DFT results

Q: What does EAM (force field) give for Pd$_{2}$Pt [Cmcm]?
A: The energy relative to the ordered I4/mmm structure is 17.25 meV/atom.

Q: What does SevenNet-l3i5 (machine-learned potential) give for C$_{3}$Hf$_{2}$Zr [Cmmm]?
A: The energy relative to the ordered I4/mmm structure is 1.877 meV/atom.